DFT results

Ag5Au2 (space group I4/mmm), -1% biaxial strain parallel to (100)
functional: LDA
remark: doubtful: the k-mesh, or the interpolation on it, may be too coarse
density of states within about 0.2 eV of the Fermi level: 0.238 states/eV per atom

Sc3Cu4 (space group I4/mmm), (001)-plane biaxial strain: +1.6%, cell clamped out of plane
functional: r2SCAN
density of states within about 0.2 eV of the Fermi level: 0.516 states/eV per atom
spin polarisation near the Fermi level: 29.33 %
largest spin moment on one atom: 0.324 μB
energy relative to the unstrained cell: 5.116 meV/atom
mean in-plane stress, positive in tension: 3.050 GPa